First-principles data

When the lithium niobium iron germanide LiNbFeGe (#216) is calculated with r2SCAN, the average net Bader charge per Li atom is 0.82 e, the average net Bader charge per Nb atom is 0.81 e, the average net Bader charge per Fe atom is -0.76 e and the average net Bader charge per Ge atom is -0.87 e.
When the barium titanium oxide BaTi<sub>8</sub>O<sub>16</sub> (#82) is calculated with r2SCAN+U, the average net Bader charge per Ba atom is 1.73 e, the average net Bader charge per Ti atom is 2.31 e and the average net Bader charge per O atom is -1.26 e.